First-principles data

DFT-LDA gives AlN6Sc4Y [Cm, monoclinic] an E_f of -2.15 eV per atom. GGA-PBEsol gives Mo6AlPt [Pm-3] a bulk modulus K of 267 GPa. PW91 predicts that the (100) surface of Li3PS4 [I-42m] (13.9 Å film) has an E_vac − E_VBM of 5.48 eV. GGA-PBE gives the (1 1 0) facet of ordered Hf0.5Ti0.5N [P4/mmm, tetragonal] (6.6 Å thin film) a surface energy of 1.33 J m⁻².